DFT results

* rock-salt lutetium monosulfide, biaxial ε_∥ = -0.75%, (001) plane: PBEsol calculated energy band gap 0.00 eV
* tetragonal TiAgGa₂ in P4/mmm: PBE calculated energy band gap 0.00 eV